DFT results

When SiH₃Br* → SiH₂Br* + H* on Mo(110) is calculated with harmonic transition-state theory on rev-vdW-DF2 (remark: this method missed its lab check on barriers; it probably has a faster way to split; no saddle was found on the path), the log10(k1/s⁻¹), forward step, T = 200 °C is 13.0, the log10(k1/s⁻¹), forward step, T = 300 °C is 13.1, the log10(k1/s⁻¹), forward step, T = 400 °C is 13.1, the log10 of the site-normalized backward rate constant in s⁻¹ at unit coverages, 300 °C is 9.6 and the log10 γ at 300 °C, γ = reaction probability per gas-surface collision is 0.0. We ran HSE06-D3(BJ)//r²SCAN+rVV10 on the etch step *Hf + *OH + HF(g) → *Hf-F + H2O(g) (HF turning OH into H2O; once the site has reacted with 1 HF) on bare monoclinic HfO2(001) (1.06 nm² cell) (remark: not checked against measurements; the surface is metastable, as it has a lower form) and found that its binding energy of the reactant on the surface before reaction (negative if bound) is -0.70 eV, its energy of the separated products relative to the separated reactants is 1.17 eV, its lowest reaction energy found among the sites, separated reactants to separated products is -0.03 eV and its reaction energy to the adsorbed products, referenced to the separated reactants, excluding desorption is -0.64 eV.